Computed values

At the DFT-HSE06 level, AuGaSi [C2/m, no. 12] shows a computed band gap of 0.0 eV.